crystal; symmetry; system; theory; remark; result
Al3Sc (scandium trialuminide); No. 221; random distribution of Rh on the Al sublattice, concentration 4% on the aluminum sublattice, 2.9 per 100 sites overall; r2SCAN on PBEsol geometries; -; density of states at the Fermi level 0.33 states/(eV atom)
the reaction Al(CH3)3* → Al(CH3)2* + CH3* on Al-terminated RuAl(100) precovered with 1.9 chd per nm²; -; 1.61 nm² cell, chd: 1,3-cyclohexadiene; harmonic transition-state theory on optB88-vdW//rev-vdW-DF2; "the same calculation in rev-vdW-DF2 missed its lab check on clean surfaces' barriers; the program warned about an electronic state"; log10(k_rev/s⁻¹) at 300 °C, per site at unit coverages 7.0
GaN(0001) with 0.75 ML OH and 0.25 ML H2O together capping every top Ga atom; -; "C atom (in C5HF6O2, which has no bond to the surface; bonded to O and 2 C; one of 2 alike) of reacted hexafluoroacetylacetone (enol) (split into C5HF6O2 (with no bond to the surface) and H (on O)), adsorbate coverage of 0.95 per nm²"; PBEsol ΔSCF on r2SCAN+rVV10 geometries; "not checked against measurements; the slab has an unscreened polarization field; the surface is metastable, as it has a lower form; other products may be lower; less sure, as electrons probably drifted into a level that the hole pulls down"; core-level C 1s binding-energy shift (relative to C bonded to O and 2 C in gaseous Hhfac, a mean over 2 such atoms) -2.24 eV
IrO2 (iridium oxide); No. 136; rutile type, shear system (010)[001], other stress components held at zero; r2SCAN meta-GGA; run without spin, though a magnetic state lies lower at the highest stress; "bond distance r_Ir–O (bond with the largest elongation, shear strain 17.5%) 2.045 Å; bond distance r_Ir–O (bond with the largest elongation, shear strain 21%) 2.061 Å; bond distance r_Ir–O (bond with the largest elongation, shear strain 24.5%) 2.079 Å; bond distance r_Ir–O (bond with the largest elongation, shear strain 28%) 2.097 Å; bond distance r_Ir–O (bond with the largest elongation, shear strain 31.5%) 2.118 Å; bond distance r_Ir–O (bond with the largest elongation, shear strain 35%) 2.139 Å"
bixbyite In2O3(111) fluorinated with 3.4 bridging F per nm²; -; recoil ejection of F from the surface, 1.78 nm² slab at 0 K, F launched along the outward normal from 0.32 Å below the top atom, 3 bonds to substrate In; r2SCAN molecular dynamics; "not checked against measurements; from the kinematics of one elastic head-on hit from behind, so not a sputtering threshold"; "minimum incident He ion energy to reach the recoil threshold 10.4 eV; minimum incident Ne ion energy to reach the recoil threshold 5.96 eV; minimum incident Ar ion energy to reach the recoil threshold 6.81 eV; minimum incident Kr ion energy to reach the recoil threshold 9.87 eV; minimum incident Xe ion energy to reach the recoil threshold 13.5 eV; threshold electron energy for knock-on ejection 49.2 keV"
a-InGaO (In:Ga = 2:1); -; "H atom (of a hydroxyl; nearest O at 1.004 and 2.71 Å; its O has Ga at 1.98 Å (which has 5 O), In at 2.11 Å (6 O), In at 2.22 Å (6 O); H at 1.287 Å) at two interstitial H from a split H2 (charge 0; as one H on metal and a hydroxyl; the metals nearest to either H are In at 1.7 Å, Ga at 2.5 Å, In at 2.7 Å, In at 2.8 Å and In at 3.0 Å)"; r2SCAN meta-GGA; "such values missed their lab check, which had only other elements; a learned potential made the glass"; "²H quadrupole coupling constant C_Q 0.198 MHz; asymmetry ηQ of the quadrupole coupling tensor 0.01"
a-In–Ga–Zn–O with cation ratio In:Ga:Zn = 1:1:2; -; "In atom (bonded to 5 O and 1 H; to 5 O without the defect; 2.18 Å from the defect) at interstitial H (charge -1; as H on metal; nearest metals Ga at 1.7 Å, Zn at 2.2 Å, In at 2.2 Å, Zn at 2.8 Å and In at 3.1 Å)"; r2SCAN meta-GGA; "not checked against measurements; a learned potential made the glass; usually not the lowest form at this charge; without the cell's charged background, about 0.2 eV higher per unit of positive charge; with the core hole its sign may differ"; "In 1s BE shift (initial state only) vs. mean In BE of the defect-free film 0.08 eV; ΔEB(In 1s, initial state) with respect to the same site in the defect-free cell -0.21 eV"
carbon vacancy close to the interface between a SiO2 overlayer and 4H-SiC(1-100); -; 4H-SiC side of interface 2, depth 5.6 Å, site with 4 Si neighbors; HSE06 hybrid DFT; one site in one model; "total spin moment in charge state 0 0.00 μB; R_min(Si-Si) across the vacancy (charge 0) 2.70 Å"
clean m-HfO2(-111); -; "C atom (in C6H18N3Sn; bonded to 3 H and N; C-N 1.47 Å; one of 5 alike) of the adsorbed product of the step Sn(NMe2)4 → Sn(NMe2)3* + NMe2*, adsorbate coverage of 0.76 per nm²"; PBEsol ΔSCF on r2SCAN+rVV10 geometries; "its lab check passed, but had no case like this; the product may have lower forms"; C 1s core ionization energy (relative to the vacuum level of the surface with no adsorbate, calibrated using one experimental peak) 291.10 eV
anatase titanium dioxide; No. 141; Y_Ti–Mg_Ti center, global-minimum configuration found for each charge state; DD-r2SCAN; "the pair may not be bound; its two charges lie on unlike sites or axes; not checked against measurements"; "(-1/-3) CTL above the VBM 1.56 eV; pressure derivative of the (-1/-3) level position above the valence-band maximum -2 meV/GPa; pressure derivative of the (-1/-3) level depth below the conduction-band minimum 1 meV/GPa"
magnesium cluster (n = 5) on a bare TiC(100) substrate; -; no chemical reaction with the support; RPBE; "the same calculation in r2SCAN+rVV10 missed its lab check; a larger cell may hold a lower, longer shape"; flat-lying to heaped or upright conversion energy 0.12 eV
hydroxylated α-Al2O3(0001), with 15.3 bridging OH per nm²; -; reaction O-H* + TaCl5 → O-TaCl4* + HCl (first ligand exchange), 1.37 nm² cell; r2SCAN+rVV10; "this method missed its lab check on barriers; a lower path may exist; the path ends above the lowest product, and the step's own rise may be far lower"; max(Ej − Ei) over all states i and later states j of the reaction path, including the desorbed state 0.94 eV
zincblende Si0.5Ge0.5; No. 216; Vac_Si–Sb_Si center, chemically ordered alloy, total spin moment of 0 μ_B in the +1 charge state and 1 μ_B in the 0 charge state; r2SCAN meta-GGA; "the same atoms are lower as another defect; the spin is unsure; such energies were too low in their lab check"; "vertical emission energy for radiative electron capture at charge state +1 0.64 eV; vertical photoionisation energy for electron release from charge state 0 0.73 eV; vertical optical ionization energy, hole to the valence band, initial charge state +1 0.13 eV"
low quartz (silica); -; Cu_i–Ge_Si center, charge 0, spin 1/2, about C1 symmetry, nucleus: O with 2 Si at 1.65 to 1.66 Å and 1 Cu at 1.98 Å, 1.98 Å from the atom with the most spin; PBEsol on HSE06 geometries; "this charge is never the stable one; the sign means little, as η is near 1"; ¹⁷O quadrupole coupling constant 4.71 MHz
beta-Ga2O3; C2/m; Fe on Ga's site next to Mg on Ga's site, charge 0, spin 2, on the Ga site with 6 O at a mean 2.00 Å and the Ga site with 6 O at a mean 2.00 Å, about C1 symmetry, nucleus: Fe with 6 O at 1.79 to 2.10 Å, part of the defect and with the most spin; r2SCAN on HSE06 geometries; -; N↑ − N↓ in the atom's Voronoi cell 3.434 electrons
hydrogen interstitial (H_i) in amorphous In-Mg oxide with In:Mg = 5:1; -; realization no. 4 of the 145-atom cell; HSE06 (relaxed in HSE06); "a learned potential made the glass; not checked against measurements; the RPA puts such levels lower in energy"; "Ec − E(+1/-1) between the ground-state sites of the two charge states (q = -1: hydride only) -1.13 eV; energy of the conduction band minimum relative to the (+1/-1) transition level, between each charge state's most favourable site -0.74 eV"